| Compound | Space group | System | Functional | Net spin on all the La atoms [electrons] | Net spin on all the O atoms [electrons] | Net spin on all the Si atoms [electrons] |
|---|---|---|---|---|---|---|
| hexagonal La2O3 | P-3m1 | Si on La's site next to interstitial O, charge +2, spin 1/2, about Cs symmetry | DD-PBE0 on HSE06 geometries | 0.01 | 0.99 | 0.00 |